crystal  symmetry  case  method  remark  result
MgHf2Zr  P4mm  -  r2SCAN meta-GGA  -  electronic DOS in a window of about ±0.2 eV centered on the Fermi energy 0.896 states/eV per atom; average band velocity magnitude at EF 2.826 10⁵ m/s
VSn  I4/mmm  (001) surface, 14.8 Å film  rSCAN  -  electronic DOS in a window of about ±0.2 eV centered on the Fermi energy 0.591 states/eV per atom
RhAl3  P63/mmc, hexagonal  -  MS0  -  electronic DOS in a window of about ±0.2 eV centered on the Fermi energy 0.209 states/eV per atom
TbAl2Si2  P-3m1  -  r2SCAN+SOC  -  electronic DOS in a window of about ±0.2 eV centered on the Fermi energy 1.133 states/eV per atom; largest atomic spin magnetic moment 5.703 μB; maximum magnitude of the site-projected orbital moment 0.449 μB
Co2PtPd (110)  P4/mmm, tetragonal  7.5 Å thick film  HSE06 hybrid DFT  doubtful: the cells may be in different spin or electronic states, so their differences needn't come from the stated change  electronic DOS in a window of about ±0.2 eV centered on the Fermi energy 0.283 states/eV per atom; spin polarisation near the Fermi level -37.14 %; largest atomic spin magnetic moment 2.608 μB
Ta2Nb5 (0001)  R-3m, rhombohedral  13.3 Å thick film  vdW-DF-C09  -  electronic DOS in a window of about ±0.2 eV centered on the Fermi energy 1.232 states/eV per atom
NdCuGa3  I4mm  (100) surface, 4.2 Å film  SOGGA  doubtful  electronic DOS in a window of about ±0.2 eV centered on the Fermi energy 1.813 states/eV per atom
RuIr2NiAl4 (110)  P4mm, tetragonal  4.2 Å thick film  HSE06 hybrid DFT  -  electronic DOS in a window of about ±0.2 eV centered on the Fermi energy 0.346 states/eV per atom
Sc2Pd3Au4 (100)  C2/m, monoclinic  8.6 Å thick film  BLYP  -  electronic DOS in a window of about ±0.2 eV centered on the Fermi energy 0.590 states/eV per atom
HfN  P63/mmc, hexagonal  -  r2SCAN meta-GGA  -  electronic DOS in a window of about ±0.2 eV centered on the Fermi energy 0.251 states/eV per atom
TiPd  -  film, in (010) orientation,, slab thickness of about 11 Å, indexed in the ordered cell, Pd atoms nearest the surface replaced with Pt  HISS  -  electronic DOS in a window of about ±0.2 eV centered on the Fermi energy 0.670 states/eV per atom
Mn5Co6Si (001)  Immm, orthorhombic  5.9 Å thick film  r2SCAN meta-GGA  -  electronic DOS in a window of about ±0.2 eV centered on the Fermi energy 0.688 states/eV per atom; spin polarisation near the Fermi level -16.21 %; largest atomic spin magnetic moment 3.735 μB
VPd (100)  Pnma, orthorhombic  4.6 Å thick film  DFT (PBEsol)  -  electronic DOS in a window of about ±0.2 eV centered on the Fermi energy 0.981 states/eV per atom
Ba3LaAg4  P4/mmm, tetragonal  -  HISS  -  electronic DOS in a window of about ±0.2 eV centered on the Fermi energy 0.831 states/eV per atom
NiB4 (11-20)  R-3m, rhombohedral  8.7 Å thick film  HSE06 hybrid DFT  -  electronic DOS in a window of about ±0.2 eV centered on the Fermi energy 0.138 states/eV per atom
Sr2NiCu3Si2 (11-20)  P3m1, trigonal  10.2 Å thick film  r2SCAN+rVV10  -  electronic DOS in a window of about ±0.2 eV centered on the Fermi energy 0.447 states/eV per atom
RbK2PtO4 (100)  I-4m2, tetragonal  15.8 Å thick film  WC  -  electronic DOS in a window of about ±0.2 eV centered on the Fermi energy 1.548 states/eV per atom
ZrCu2Si2  I4/mmm  (100) surface, 11.2 Å film  r2SCAN meta-GGA  -  electronic DOS in a window of about ±0.2 eV centered on the Fermi energy 0.423 states/eV per atom
RuCrP2  Pmc21  -  DFT (PBEsol)  -  electronic DOS in a window of about ±0.2 eV centered on the Fermi energy 0.768 states/eV per atom
CaZn (11-20)  R-3m, rhombohedral  4.3 Å thick film  DFT (PBEsol)  -  electronic DOS in a window of about ±0.2 eV centered on the Fermi energy 1.125 states/eV per atom
SrPd2Si2 (100)  I4/mmm, tetragonal  10.7 Å thick film  DFT (PBEsol)  -  electronic DOS in a window of about ±0.2 eV centered on the Fermi energy 0.560 states/eV per atom
LuHCl  R-3m, rhombohedral  atomically thin sheet, 1L  LDA (VWN)  -  electronic DOS in a window of about ±0.2 eV centered on the Fermi energy 0.146 states/eV per atom
RhPd  -  film, in (0001) orientation,, approximately 9 Å in thickness, {0001}-oriented in the parent hexagonal frame, lithium in place of the outermost palladium  DFT (PBEsol)  -  electronic DOS in a window of about ±0.2 eV centered on the Fermi energy 1.047 states/eV per atom
In2Te (110)  C2/m, monoclinic  12.4 Å thick film  DFT (PBEsol)  -  electronic DOS in a window of about ±0.2 eV centered on the Fermi energy 0.361 states/eV per atom
Ba3Sr4 (101)  I4/mmm, tetragonal  9.5 Å thick film  r2SCAN meta-GGA  -  electronic DOS in a window of about ±0.2 eV centered on the Fermi energy 1.547 states/eV per atom
Zr5Cu2Al  I4/mmm, tetragonal  -  BEEF-vdW  -  electronic DOS in a window of about ±0.2 eV centered on the Fermi energy 0.805 states/eV per atom
Mg5In  R32, rhombohedral  -  r2SCAN meta-GGA  -  electronic DOS in a window of about ±0.2 eV centered on the Fermi energy 0.405 states/eV per atom
ZrAuCu  I4mm  -  r2SCAN meta-GGA  -  electronic DOS in a window of about ±0.2 eV centered on the Fermi energy 0.526 states/eV per atom; average band velocity magnitude at EF 2.302 10⁵ m/s
Ba3SnCl2  Immm  -  DFT-LDA  -  electronic DOS in a window of about ±0.2 eV centered on the Fermi energy 0.267 states/eV per atom
BaAu2InSn  I-4m2  -  DFT-LDA  -  electronic DOS in a window of about ±0.2 eV centered on the Fermi energy 0.473 states/eV per atom
Rh2AgSn2  -  (100) film, about 11 Å thick (on the ordered crystal's own axes)  HSE06 hybrid DFT  -  electronic DOS in a window of about ±0.2 eV centered on the Fermi energy 0.378 states/eV per atom
Mo2CrRuN4 (11-20)  P3m1, trigonal  7.0 Å thick film  DFT-LDA  -  electronic DOS in a window of about ±0.2 eV centered on the Fermi energy 0.615 states/eV per atom